| crystal | space group | functional | calculated minimum direct energy gap [eV] | measured |
|---|---|---|---|---|
| tetragonal BaTiO3 | P4mm | GW (G0W0 from PBE) | 3.890 | smallest direct gap 3.13 eV (tetragonal, single crystal, 298 K, from k^2 extrapolation, optical absorption edge) |